First-principles data

At the r2SCAN+rVV10 on rescaled PBEsol geometries level, the surface step with line direction [1-10] on the (110) plane of iridium [Fm-3m, #225] (obtained from the unreconstructed stepped (3 3 -1) surface with single-layer steps and 5.8 Å terraces) (remark: rough, as it depends on the slab's thickness; such dipoles came out smaller than the few measured ones) shows a dipole moment per step-edge period μ_step (positive for a work function decrease) of -0.053 D.
According to HSE06//r2SCAN+rVV10, the removal of one surface atom as NH3(g) on slab of AlN(0001) passivated with OH on ¾ of its uppermost Al atoms and H2O on the remaining ¼, at an added HCl coverage of 2.0 per nm² (periodic surface cell, 1.00 nm² in area) (remark: not checked against measurements; a rebuilt layer, which a real surface needn't reach; an upper bound; the polar slab has an unscreened field; the starting surface has a lower form) has an energy cost of removal at the easiest site found, with any ligands abstracted from the surface of 2.93 eV.
According to DFT (PBEsol), polar orthorhombic (Pca21) ZrO2 with Y on 12.5% of the cation sites and compensating vacancies on 3.12% of the O sites ((001) film at +2% biaxial strain, one quasi-random Zr28Y4O62 cell, lowest unconstrained path found for polarization reversal in 32 formula units) (remark: not checked against measurements; a more distorted form of the stress-free polar phase is lower) has a transition-state energy for polarization switching, relative to the initial polar state of 17.6 meV per formula unit.
At the rev-vdW-DF2 level, the decomposition of SiH3Cl* to SiH2Cl* + H* over silicon-terminated tetragonal WSi2(112) with preadsorbed fluorine (16.9 atoms/nm²) (slab area 1.24 × 10⁻¹⁴ cm² per cell) (remark: the layer has a lower arrangement that the search missed; the barrier may be too high, as the path starts above the reactants' lowest state; the surface itself rearranges; the layer rearranges into a higher form than its reference, and a lower one may exist; may include a further rebuilding of the surface) shows a length of the breaking Si-H bond in the transition state of 2.11 Å, a magnitude of the TS imaginary frequency with the slab atoms held fixed of 813 1/cm, a net atomic Bader charges summed over the adsorbate in the transition state of -0.20 e and an E_ZPE(TS) − E_ZPE(IS) of -0.03 eV.